Calculated properties

| Crystal | Symmetry | System | Method | Remark | Result |
|---|---|---|---|---|---|
| 16-formula-unit cell of α-PbO₂-phase TiO₂ containing 2 Ga and 1 Mo in place of Ti atoms | - | relaxed to zero stress, lowest-energy configuration sampled, SG P1 | r2SCAN+rVV10 | not checked against measurements; the α-PbO2-type cell's phonons weren't tested | shortest lattice constant 4.534 Å; middle lattice constant 4.891 Å; longest lattice constant 5.510 Å; volume per formula unit 30.54 Å³; largest displacement from an ideal site 0.13 Å |
| amorphous In-Ga-Zn oxide (In:Ga:Zn = 2:1:3) | - | O atom (bonded to 2 In, 1 Ga and 1 Zn; to 1 In, 1 Ga and 1 Zn without the defect; 3.75 Å from the defect) at an O vacancy holding one H (charge +1; as H on metal; the missing O was bonded to 1 Ga and 2 Zn; nearest metals Ga at 1.8 Å, Zn at 1.9 Å, Zn at 2.1 Å, Zn at 2.9 Å and Ga at 3.3 Å) | HSE06 on r2SCAN geometries | such values missed their lab check; a learned potential made the glass | quadrupole coupling C_Q of ¹⁷O 3.56 MHz |
| divanadium nitride | P3̄1m, No. 162 | Ir on the vanadium site (Ir_V) | optB86b-vdW on r2SCAN geometries | not checked against measurements | solution energy (against bulk Ir and bulk V) 2.68 eV |
| sinoite (disilicon dinitride oxide) | - | vanadium on the Si site, charge -1, spin 1, about C1 symmetry, nucleus: N with 2 Si at 1.67 Å and 1 V at 1.95 Å, 1.95 Å from the atom with the most spin | r2SCAN on HSE06 geometries | in a test radical the isotropic part was over 25% off the all-electron value | isotropic ¹⁴N hyperfine coupling a -3.10 MHz; axial ¹⁴N hyperfine coupling b (A∥ = a + 2b) 0.18 MHz |